crystal	symmetry	system	method	remark	result
zinc-blende CdTe	F-43m	interstitial B, in the lowest form on its migration path	DD-r2SCAN	not checked against measurements	Ω_rel for q = +3 with EF at the valence-band maximum 62.2 Å3; charge-state +3 relaxation volume, Fermi level pinned to the conduction band edge 102.4 Å3
bare Al(111)	-	ordered monolayer of the thiol C2H6S (R-SH → RS* + ½ H2, R = ethyl)	rev-vdW-DF2	not checked against measurements; a thicker slab binds a little more weakly; a small difference, which magnifies errors	ΔE per added molecule (3.63 → 4.15 molecules/nm², ΔE < 0 favorable) -1.0 eV; ΔE per added molecule (4.15 → 4.84 molecules/nm², ΔE < 0 favorable) -1.3 eV
amorphous InGaZnO4 of low density (4.75 g/cm³)	-	In atom (bonded to 5 O; 3.60 Å from the defect) at an O vacancy with one H 4.1 Å away (charge +1; as H on metal; the missing O was bonded to 2 Ga and 1 Zn; the metals nearest to the vacant site are Zn at 2.0 Å, Ga at 2.5 Å, Ga at 3.3 Å, In at 3.6 Å and In at 3.7 Å)	LAK on r2SCAN geometries	such values missed their lab check, which had only other elements; a learned potential made the glass; includes a lasting rearrangement of the glass	quadrupole coupling constant C_Q of ¹¹⁵In 86 MHz
SiH3Cl(ads) → SiH2Cl(ads) + H(ads) on NbSi2(10-12) (Si termination, Si precoverage 13.7 nm⁻²)	-	1.53 nm² surface supercell	rev-vdW-DF2	not checked against measurements; the surface itself rearranges; the layer has a lower arrangement that the search missed	surface reaction energy ΔE, each adsorbate in its own cell -0.84 eV
transition state of the gas-phase oxidative addition Ir(acac)(cod) + CH3CH2I → Ir(C2H5)(acac)(cod)I	-	singlet path; acac: acetylacetonate, cod: 1,5-cyclooctadiene	ωB97X-D3(BJ)	-	C···I separation in the bond undergoing cleavage 2.50 Å; Mayer bond order of the breaking C–I bond 0.64; interatomic distance R(Ir-C) of the incipient bond 2.68 Å; Mayer bond order between the bond-forming Ir and C atoms 0.30; interatomic distance R(Ir-I) of the incipient bond 2.72 Å; Mayer bond order between the bond-forming Ir and I atoms 0.55
amorphous In-Zn oxide (In:Zn = 2:1)	-	O atom (bonded to 3 In and 1 Zn at 1.94 to 2.35 Å) (the lower in coupling of 2 such), defect-free, quenched sample 3	r2SCAN with semicore states	such values missed their lab check; a learned potential made the glass	¹⁷O quadrupole coupling constant (C_Q) 0.56 MHz
a-SiO2, surface OH number density = 4.1 per nm²	-	etch step (*O)3Si(OH) + HF(g) + H2O(g) → (*O)2SiF(OH) + *OH + H2O(g) (HF breaking the Si-O back bond, with H2O as the proton's relay), site with one Si atom initially bonded to four O atoms (1.60, 1.63, 1.64, 1.64 Å), 1.45 nm² surface cell	HSE06-D3(BJ)//r2SCAN+rVV10	r2SCAN+rVV10 missed its lab check on barriers; a higher saddle may lie on the way; one patch of a glass that a learned potential made; one site of one small amorphous model; the surface is metastable, as it has a lower form	activation energy from the adsorbed state 1.21 eV; transition-state energy vs. reactants at infinite separation -0.11 eV; reverse activation energy from the adsorbed products 0.38 eV
wurtzite GaN	P63mc	In on Ga's site next to Mn on Ga's site, charge +2, spin 1, about C1 symmetry, nucleus: Ga with 4 N at 1.92 to 2.04 Å, 3.24 Å from the atom with the most spin, mean of 2 alike	PBEsol on HSE06 geometries	the isotropic part lacks core polarization	gallium-69 contact hyperfine constant 25.6 MHz; dipolar hyperfine coupling T(⁶⁹Ga) (A∥ = A_iso + 2T) 2.53 MHz
AlRu	Pm-3m	random distribution of Sn on the Al sublattice, Al-site fraction 24%, overall site fraction 11.8/100	r2SCAN on PBEsol geometries	-	density of states at the Fermi level 0.74 states/(eV atom)
rutile TiO2	-	Ru atom occupying a Ti lattice site, charge +2, spin 1, about C2 symmetry, nucleus: Ti with 6 O at 1.89 to 2.13 Å, 3.66 Å from the atom with the most spin, mean of 2 alike	PBEsol on HSE06 geometries	-	∫(ρ↑ − ρ↓) dV over the atom's Voronoi cell 0.010 electrons
(001)-oriented polar orthorhombic HfO2 (space group Pca2_1) between short-circuited (110)-oriented molybdenum electrodes	-	8 cation planes thick, bcc Mo strained to fit the film, abrupt single-domain model, polarization counted from cubic fluorite, with 1/2 N added for each outermost cation at its top interface, polarized toward the top interface	r2SCAN+rVV10	not checked against measurements; includes any change in the interface's reconstruction	ΔE vs. the stoichiometric interface (ref. N2, 0 K, uncorrected) -2.20 eV per N added
Si(100)-(2×1), with one OH and one H on each dimer, and every OH on the same side of the row	-	one impact of a neutral 25 eV Ar atom, incident along the normal, aimed at a point 0.1 Å from the highest Si atom, on a line that passes 0.97 Å from H 2.0 Å above the top and 0.73 Å from O 1.5 Å above the top, slab at 0 K, depths below the host's highest atom, negative above it	r2SCAN molecular dynamics	one trajectory, not a mean	projectile depth at 39.3 fs -1.71 Å; projectile depth at 53 fs -1.19 Å; projectile depth at 128.1 fs -1.19 Å; projectile depth at 209.5 fs -2.23 Å; projectile depth at 247.2 fs -2.84 Å; projectile depth at 313.6 fs -4.04 Å
amorphous In-Ga-Zn-O (In:Ga:Zn = 1:1:2)	-	O atom (bonded to 2 In and 2 Zn; 3.96 Å from the defect) at an O vacancy (charge +2; the missing O was bonded to 1 Ga and 2 Zn; nearest metals Zn at 2.4 Å, Zn at 2.5 Å, Ga at 3.0 Å, Zn at 3.1 Å and Ga at 3.3 Å)	DFT-r2SCAN	not checked against measurements; a learned potential made the glass; without the cell's charged background, about 0.2 eV higher per unit of positive charge; with the core hole its sign may differ	initial-state contribution to the O 1s binding energy shift from the average over O atoms in the defect-free film -0.25 eV; initial-state O 1s core-level shift (CLS) from the same atom's binding energy in the pristine structure -0.10 eV
Si32P4O74 supercell representing PSG with Si/P = 8	-	reaction P-O + HBr → P-Br + H-O of one molecule with one P-O bond, one 1.58 Å target bond screened for a low TS and a low product, attacked P coordinated by 4 O, leaving O coordinated by 1 P and 1 Si at 143° to the bond	r2SCAN on r2SCAN+rVV10 geometries	the same calculation in r2SCAN+rVV10 missed its lab check on reaction energies; the glass is a bond-switching model	reaction energy relative to the gas-phase molecule and the pristine glass (negative = exothermic) 0.18 eV
ScAl3	Pm-3m	suspended (110)-oriented film, 1.3 nm in thickness,, 9 atomic layers thick, Al-terminated top and bottom, top side covered with 4.2 ordered O adatoms per nm²	RPBE on rescaled r2SCAN geometries	-	N(EF) per atom of the conductor 0.472 states/(eV atom)
the aqueous oxidation of the Si-H bond of Si(GeH3)(SiH3)2-H (a cluster model of SiGe) by peracetic acid	-	3 further explicit waters, etchant at 1 mol/L, one-step oxidation	r2SCAN-D4/SMD//B3LYP-D4	this method missed its lab check	free-energy barrier relative to infinitely separated reactants, Si-O forms, H-O forms, Si-H breaks, O-O breaks, H transfer, 25 °C 95.3 kJ mol⁻¹